Simulation summary

Task: estimate the PBEsol result for the (1 1 0) face of Ti2CoGa [P4/mmm] (9.8 Å thin film).
Answer: electronic density of states near the Fermi level (within about 0.2 eV) 1.065 states/eV per atom

Task: estimate the HSE03 result for the (10-10) face of Mg3Pd4Al2 [P-3m1] (11.3 Å thin film).
Answer: electronic density of states near the Fermi level (within about 0.2 eV) 0.304 states/eV per atom